{"formula": "tetragonal Ti2NiSi2", "sg": "P4/mbm, tetragonal", "xc": "PBEsol", "lowest ω_opt(Γ) (< 0 if imaginary) [cm^-1]": 138.3, "phonon-induced electrical resistivity parallel to the basal plane at 300 K [micro-ohm cm]": 53.91, "phonon-limited electrical resistivity ρc at 300 K [micro-ohm cm]": 50.06, "electron-phonon coupling parameter": 0.248, "electronic mean free path at T = 300 K [nm]": 4.624}
{"formula": "Cs2MoF5", "sg": "P4/mmm", "case": "+1.5% biaxial strain in the (001) plane, other dimensions held", "xc": "HSE06", "remark": "not the ground state", "lowest ω_opt(Γ) (< 0 if imaginary) [cm^-1]": 33.39}
{"formula": "trigonal ordered In0.5Al0.5P0.25As0.75", "sg": "P3m1, trigonal", "case": "biaxial ε∥ = -1.2%, (10-10) plane", "xc": "PBEsol", "lowest ω_opt(Γ) (< 0 if imaginary) [cm^-1]": 38.24}
{"formula": "trigonal HfPt2S4Se2", "sg": "P-3m1, trigonal", "xc": "rVV10", "lowest ω_opt(Γ) (< 0 if imaginary) [cm^-1]": 23.72}
{"formula": "trigonal RbLiZnF6", "sg": "P312, trigonal", "case": "-0.75% uniaxial strain parallel to [0001]", "xc": "r2SCAN", "lowest ω_opt(Γ) (< 0 if imaginary) [cm^-1]": 62.57}
{"formula": "orthorhombic Ca2TaNO3", "sg": "Cmcm, orthorhombic", "xc": "r2SCAN", "lowest ω_opt(Γ) (< 0 if imaginary) [cm^-1]": -159.8}
{"formula": "trigonal NaMgAuF6", "sg": "P312, trigonal", "xc": "PBEsol", "remark": "doubtful: two programs disagree under PBEsol", "lowest ω_opt(Γ) (< 0 if imaginary) [cm^-1]": -209.1}
{"formula": "tetragonal ordered Cd0.6Zn0.4Se0.2Te0.8", "sg": "I-4m2, tetragonal", "xc": "SG4", "lowest ω_opt(Γ) (< 0 if imaginary) [cm^-1]": 23.44}
{"formula": "cubic Y3InN", "sg": "Pm-3m, cubic", "case": "biaxial ε∥ = +2.25%, (001) plane", "xc": "r2SCAN", "lowest ω_opt(Γ) (< 0 if imaginary) [cm^-1]": 103.6, "phonon-induced electrical resistivity parallel to the basal plane at 300 K [micro-ohm cm]": 27.89, "phonon-limited electrical resistivity ρc at 300 K [micro-ohm cm]": 29.18, "electron-phonon coupling parameter": 0.226, "electronic mean free path at T = 300 K [nm]": 8.774}
{"formula": "rhombohedral InAu2Sb", "sg": "R-3m, rhombohedral", "xc": "PBEsol", "lowest ω_opt(Γ) (< 0 if imaginary) [cm^-1]": 79.28}
{"formula": "monoclinic Ba3Sr3P3ICl2", "sg": "Cm, monoclinic", "case": "biaxial ε∥ = -1.2%, (001) plane", "xc": "PET-OMat-S (machine-learned potential)", "lowest ω_opt(Γ) (< 0 if imaginary) [cm^-1]": 52.80}
{"formula": "CaMgZn2Al", "sg": "I-4m2", "case": "+1.5% biaxial strain in the (001) plane, other dimensions held", "xc": "SOGGA", "lowest ω_opt(Γ) (< 0 if imaginary) [cm^-1]": 105.4}
{"formula": "cubic Cu2Si", "sg": "Fm-3m, cubic", "xc": "r2SCAN", "lowest ω_opt(Γ) (< 0 if imaginary) [cm^-1]": 165.8}
{"formula": "tetragonal TiNiIn5", "sg": "P4/mmm, tetragonal", "xc": "PBEsol", "lowest ω_opt(Γ) (< 0 if imaginary) [cm^-1]": 74.75}
{"formula": "orthorhombic Ti2GaP", "sg": "Cmcm, orthorhombic", "xc": "PET-OMat-S (machine-learned potential)", "lowest ω_opt(Γ) (< 0 if imaginary) [cm^-1]": 85.51}
{"formula": "trigonal SnPbGe2", "sg": "P3m1, trigonal", "xc": "PET-OMat-S (machine-learned potential)", "lowest ω_opt(Γ) (< 0 if imaginary) [cm^-1]": 21.68}
{"formula": "MgZnSSe", "sg": "Pmm2", "xc": "PBEsol", "lowest ω_opt(Γ) (< 0 if imaginary) [cm^-1]": 77.03, "orientation-averaged phonon thermal conductivity at 300 K [W/mK]": 13.58, "orientation-averaged phonon thermal conductivity at 300 K for isotopically pure material [W/mK]": 14.30}
{"formula": "tetragonal EuCa3Zn2", "sg": "P4mm, tetragonal", "xc": "HSE06", "lowest ω_opt(Γ) (< 0 if imaginary) [cm^-1]": 43.79}
{"formula": "orthorhombic ordered Sn0.75Ge0.25O2", "sg": "Immm, orthorhombic", "xc": "r2SCAN", "lowest ω_opt(Γ) (< 0 if imaginary) [cm^-1]": 104.4, "orientation-averaged phonon thermal conductivity at 300 K [W/mK]": 26.21, "orientation-averaged phonon thermal conductivity at 300 K for isotopically pure material [W/mK]": 27.28}
{"formula": "ZnSnF6", "sg": "R-3", "xc": "MACE-MPA-0 (machine-learned potential)", "lowest ω_opt(Γ) (< 0 if imaginary) [cm^-1]": 91.16}
{"formula": "NaLiSO4", "sg": "I-4", "case": "on the lattice of NaLiSeO4", "xc": "PBEsol", "lowest ω_opt(Γ) (< 0 if imaginary) [cm^-1]": 111.4}
{"formula": "monoclinic In2SSeTe", "sg": "Cm, monoclinic", "xc": "PBEsol", "lowest ω_opt(Γ) (< 0 if imaginary) [cm^-1]": 31.76, "orientation-averaged phonon thermal conductivity at 300 K [W/mK]": 1.744, "orientation-averaged phonon thermal conductivity at 300 K for isotopically pure material [W/mK]": 1.756}
{"formula": "trigonal InGa2AsSb2", "sg": "P3m1, trigonal", "xc": "r2SCAN", "lowest ω_opt(Γ) (< 0 if imaginary) [cm^-1]": 36.71}
{"formula": "rhombohedral Al5N2P3", "sg": "R3m, rhombohedral", "xc": "PBEsol", "lowest ω_opt(Γ) (< 0 if imaginary) [cm^-1]": 67.21}